DFT results

[r2SCAN+rVV10 shifted to the HSE06 gap] Ca1 In1 P1 (space group Pnma): index of refraction for a-polarized light (589 nm) = 4.03, refractive index for 589 nm light polarised parallel to the b-axis = 4.97, refractive index for 589 nm light polarised parallel to the c-axis = 4.82
[r2SCAN+rVV10 shifted to the HSE06 gap] ytterbium(II) bromide (YbBr2) (space group Pbcn): index of refraction for a-polarized light (589 nm) = 1.89, refractive index for 589 nm light polarised parallel to the b-axis = 1.91, refractive index for 589 nm light polarised parallel to the c-axis = 1.93